formula, case, theory, Si-Sb Wiberg bond order (bond to the leaving group), intrinsic atomic orbital charge on the central Si [e], intrinsic atomic orbital charge on the leaving Sb [e]
first intermediate in the aqueous oxidation of the Si-Sb bond of SiH2(OH)-SbH2 (a cluster model of antimony-doped silicon) by peracetic acid, "3 further explicit waters, etchant at 1 mol/L, multistep oxidation; at this point: with the bond whole after the oxidant has split", ωB97M-V/SMD//B3LYP-D4, 0.78, 0.99, 1.20